Nb2 W1 (No. 139) by PET-OMAD-S (machine-learned potential) (remark: without LO-TO splitting) -> highest phonon wavenumber at q = 0 (without LO–TO splitting) 215 cm⁻¹
Mg2 Pb1 S2 Se2 Sn1 (No. 8), +2% uniaxial strain along [001], other dimensions held by DFT (r2SCAN) (remark: without LO-TO splitting) -> highest phonon wavenumber at q = 0 (without LO–TO splitting) 281 cm⁻¹